Crystal & Space group & Functional & Remark & Result \\
\hline
Co4Sn5 & P-1 & r2SCAN & the magnetic order is undecided & magnetic moment 0.8 μB per atom \\
Sc2MoN & P4/nmm & r2SCAN & - & formation energy -1.1 eV per atom \\